30 nm Ge layer doped with 4×10²⁰ cm⁻³ Ga on a substrate doped with 1×10¹⁷ cm⁻³ P after annealing at 850 °C for 0.006 s was studied in r2SCAN solubilities by mass action, with pair-diffusion equations, where its active dopant at the surface equals 39.9 10¹⁹ cm⁻³.
Within r2SCAN solubility by mass action in a pair-diffusion simulation, P-doped Si (20 nm, 1×10²¹ cm⁻³) on B-doped Si (1×10¹⁷ cm⁻³) annealed for 0.008 s at 1250 °C is found to have an active dopant at the surface of 33.8 10¹⁹ cm⁻³.